Calculated properties

slab model of the orthorhombic Pca21 HfO2 (100) surface (free-standing, 6 cation layers), polar axis c, 1×2 cell, bare, 2 Sm for Hf and 1 O vacancy per 51 Å² cell, dopants in the middle layers | PBEsol on r2SCAN+rVV10 geometries (remark: not checked against measurements; the doped film is only metastable; includes a rearrangement of a face) | E_sol, Sm from bixbyite Sm2O3, monoclinic HfO2 given off 0.746 eV per Sm | absolute difference in vacuum-level step between the doped and undoped films 0.64 eV